Computed values

* ZrTiO4 (I41/amd), +1% biaxial strain in the (100) plane: rigid-ion Morse (force field) total energy per atom referenced to zero strain 1.670 meV per atom, mean in-plane stress (negative in compression) 1.833 GPa
* BeGeS₃ (R3m), (0001) in-plane biaxial strain of -2.4%, no out-of-plane cell relaxation: PBE+D3(BJ) total energy per atom referenced to zero strain 18.03 meV per atom, mean in-plane stress (negative in compression) -6.705 GPa
* Cd3ZnS4 (P-43m), +3% shear strain between [001] and [110]: Stillinger-Weber (force field) total energy per atom referenced to zero strain 2.859 meV per atom, shear stress τ 1.295 GPa
* layered perovskite K₂MnF₄, -1% equibiaxial strain in (001): SevenNet-l3i5+D3(BJ) (machine-learned potential) total energy per atom referenced to zero strain 0.890 meV per atom, mean in-plane stress (negative in compression) -0.872 GPa